Simulation summary

formula; system; functional; remark; result
ZB indium phosphide; diffusion of the Fe_In-V_In complex, path: the lowest for long-range travel, charge -3; DFT (PBEsol); "a rival form or path lies close; the same calculation in r2SCAN missed its lab check"; "migration volume (positive if pressure raises the barrier) 2.4 Å3; strain derivative of the migration barrier for biaxial strain in the (001) plane (tensile positive), minimum over orientations -52 meV/%; biaxial strain sensitivity of the activation energy for migration, (001) plane, tension positive, signed maximum over orientations 51 meV/%; smallest signed change in migration barrier per unit tensile strain over all orientations, uniaxial stress along [110] -35 meV/%; maximum strain derivative of the migration barrier over orientations, uniaxial stress along [110] (tensile strain positive) 29 meV/%"
theta-alumina; Snᵢ diffusion, path: the lowest for long-range travel along one line, charge 0; DFT (PBEsol); "a rival form or path lies close; not checked against measurements"; "migration volume (positive if pressure raises the barrier) 2.3 Å3; ∂E_m/∂ε_biax in the (001) plane, tensile strain positive -12 meV/%; strain sensitivity of the diffusion (migration) barrier, ∂E_m/∂ε, uniaxial stress along [100], tension positive -25 meV/%"